CsBeAsO4 (Pna21, #33); r2SCAN; shear modulus G 31.1 GPa; E 78.7 GPa; Poisson's ratio ν 0.27; density 4.34 g cm⁻³; B 54.9 GPa; universal elastic anisotropy (AU) 0.88